DFT results

| Compound | Space group | Theory | Refractive index n | Refractive index anisotropy (Δn) | measured |
|---|---|---|---|---|---|
| LiRhSe2 | P-3m1, #164 | r²SCAN, of the electrons alone | 3.895 | 0.850 | - |
| bromargyrite (silver bromide) | - | r²SCAN, of the electrons alone | 2.286 | 0.000 | refractive index 2.253 (bromargyrite (halite type), at 589 nm) |
| ReO3-type CaHfF6 | - | r²SCAN, of the electrons alone | 1.370 | 0.000 | - |
| monoclinic LaTaO4 | P21/c | r²SCAN, of the electrons alone, at long wavelengths | 2.174 | 0.051 | - |
| PbLuInS4 | Pnma, #62 | r²SCAN, of the electrons alone, at long wavelengths | 2.863 | 0.018 | - |
| YAgS2 | I41md | r²SCAN, of the electrons alone | 2.616 | 0.127 | - |
| RbHClF | Pmn21, #31 | r²SCAN, of the electrons alone, at long wavelengths | 1.433 | 0.035 | - |
| SrAl2O(BO3)2 | R32, #155 | r²SCAN, of the electrons alone, at long wavelengths | 1.539 | 0.068 | - |
| Cs2TlInF6 | Fm-3m, #225 | r²SCAN, of the electrons alone, at long wavelengths | 1.590 | 0.000 | - |
| BeSiS | Pnma, #62 | r²SCAN, of the electrons alone | 2.817 | 0.193 | - |
| thortveitite (scandium disilicate) | - | r²SCAN, of the electrons alone, at long wavelengths | 1.826 | 0.077 | refractive index 1.803 (at 589 nm, greatest principal value) |
| TlZn(CN)3 | R-3c | r²SCAN, of the electrons alone, at long wavelengths | 1.606 | 0.175 | - |
| LiNbTe2 | P63/mmc, #194 | r²SCAN, of the electrons alone, at long wavelengths | 3.891 | 1.282 | - |
| Tl3CuSn2S6 | P63 | r²SCAN, of the electrons alone, at long wavelengths | 3.180 | 0.071 | - |
| CaNbO3(OH) | P21 | r²SCAN, of the electrons alone, at long wavelengths | 2.028 | 0.116 | - |
| lead bismuth oxybromide (PbBiO2Br) | P4/mmm, #123 | r²SCAN, of the electrons alone, at long wavelengths | 2.393 | 0.153 | - |
| monoclinic sodium hexachlorozirconate | - | r²SCAN, of the electrons alone, at long wavelengths | 1.704 | 0.011 | - |
| KNaAg2Cl4 | P4/mmm | r²SCAN, of the electrons alone | 1.833 | 0.008 | - |
| Ba2TaSbO6 | R3, #146 | r²SCAN, of the electrons alone, at long wavelengths | 2.155 | 0.110 | - |
| Sr3Hf3O6(BO3)2 | P-62m | r²SCAN, of the electrons alone, at long wavelengths | 1.865 | 0.055 | - |
| pyrite-type SiN2 | - | r²SCAN, of the electrons alone | 2.281 | 0.000 | - |
| Ra2SrHf3O9 | Fmmm, #69 | r²SCAN, of the electrons alone, at long wavelengths | 2.074 | 0.006 | - |
| CaGeN2 | I-42d, #122 | r²SCAN, of the electrons alone, at long wavelengths | 2.278 | 0.071 | - |
| NaMgSb | P4/nmm, #129 | r²SCAN, of the electrons alone, at long wavelengths | 2.767 | 0.285 | - |